[HSE06] Y4PtAl3 in No. 25, gallium-on-platinum substitution, 1 in 4: density of states within about 0.4 eV of the Fermi energy = 0.607 states/eV per atom
[r²SCAN+rVV10] ZrCo4Pd in F-43m, neutral Zr-on-Pd antisite, 24-atom cell: density of states within about 0.4 eV of the Fermi energy = 0.808 states/eV per atom, spin polarisation in the vicinity of the Fermi level = -48.73 %, total spin moment m_s of the cell = 21.87 Bohr magnetons, maximum site-projected spin moment = 1.679 Bohr magnetons
[HSE06] Heusler ScNi2Ga, neutral vacancy on the nickel sublattice, 32-atom cell: density of states within about 0.4 eV of the Fermi energy = 0.455 states/eV per atom
[r2SCAN] Pb8Sn2S8TeSe in Amm2: electron effective mass m* = 0.51 m_e